Q: What does r2SCAN give for La6Mg23P (Fm-3m, No. 225)?
A: The optical dielectric constant (real part, 633 nm) is -15 and the ε″(633 nm) is 20.

Q: What does r2SCAN give for CLa2P2Ru2 (C2/m, No. 12)?
A: The optical dielectric constant (real part, 633 nm) is 2.2 and the ε″(633 nm) is 18.

Q: What does r2SCAN give for La6RuZn5 (Immm, No. 71)?
A: The optical dielectric constant (real part, 633 nm) is -2.5 and the ε″(633 nm) is 24.

Q: What does r2SCAN give for LaPd2Al3 (Cmcm)?
A: The optical dielectric constant (real part, 633 nm) is -0.30 and the ε″(633 nm) is 19.

Task: estimate the r2SCAN result for La2MgPt3Sn4 (P-4m2, No. 115).
Answer: optical dielectric constant (real part, 633 nm) 3.4 and ε″(633 nm) 16

Task: estimate the r2SCAN result for ordered Hf0.75Zr0.25 (Imm2, No. 44).
Answer: optical dielectric constant (real part, 633 nm) 4.4 and ε″(633 nm) 30

Q: What does r²SCAN+rVV10 give for FLa5P4 (I4, No. 79)?
A: The optical dielectric constant (real part, 633 nm) is 7.6 and the ε″(633 nm) is 3.3.

Q: What does r2SCAN give for AlBa2Ge4Mg3 (P-4m2, No. 115)?
A: The optical dielectric constant (real part, 633 nm) is 12 and the ε″(633 nm) is 14.

Task: estimate the r2SCAN result for YZr2Cu4Ge4 (Immm).
Answer: optical dielectric constant (real part, 633 nm) 9.4 and ε″(633 nm) 22

Task: estimate the r²SCAN+rVV10 result for AuTe2Zn (I-42d, No. 122).
Answer: optical dielectric constant (real part, 633 nm) 1.0 and ε″(633 nm) 1.3

Task: estimate the r²SCAN+rVV10 result for I5SiY4 (C2/m, No. 12).
Answer: optical dielectric constant (real part, 633 nm) 4.6 and ε″(633 nm) 7.2

Q: What does r2SCAN give for AlCu2S3 (Cc, No. 9)?
A: The optical dielectric constant (real part, 633 nm) is 2.6 and the ε″(633 nm) is 0.66.

Q: What does r²SCAN+rVV10 give for KTa2Te4 (C2/m)?
A: The optical dielectric constant (real part, 633 nm) is 8.4 and the ε″(633 nm) is 6.5.

Q: What does r2SCAN give for YIr12B6 (R-3m)?
A: The optical dielectric constant (real part, 633 nm) is 5.1 and the ε″(633 nm) is 32.

Task: estimate the r2SCAN result for InNb3Rh4 (Pmma, No. 51).
Answer: optical dielectric constant (real part, 633 nm) -1.1 and ε″(633 nm) 28

Q: What does r2SCAN give for La3YAg4 (P4/mmm)?
A: The optical dielectric constant (real part, 633 nm) is -3.8 and the ε″(633 nm) is 10.